Computed values

interstitial H near the interface of Al2O3 on cation-terminated In0.5Ga0.5As(001), 0.6 Å into the amorphous Al2O3 from interface 1, the upper cation-terminated (001) face of In0.5Ga0.5As against Al2O3, bonded to 1 O at charge +1, bonded to 1 O at charge -1
functional: TASK
remark: one site in one model; one charge is only metastable; includes a wider rearrangement of the stack; the H stays a proton, with its electrons on the stack's own atoms; the same calculation in HSE06 missed its lab check
(+1/-1) charge transition level above the VBM of In0.5Ga0.5As: 1.17 eV